Simulation summary

crystal; symmetry; functional; atomic volume [Å³/atom]
MgZnO2; #115; DFT (PBEsol); 12